{"compound": "Ni(dmap) adsorbed on Ni(111)", "system": "dmap: 1-dimethylamino-2-propoxide", "method": "rev-vdW-DF2", "shortest bond from adsorbate Ni to surface Ni [Å]": 2.27, "shortest bond from adsorbate O to surface Ni [Å]": 1.95, "longest C-C bond length within the adsorbate [Å]": 1.53, "Ni-O bond length within the adsorbate [Å]": 1.93, "C-O bond length within the adsorbate [Å]": 1.43, "Ni-N bond length within the adsorbate [Å]": 2.03}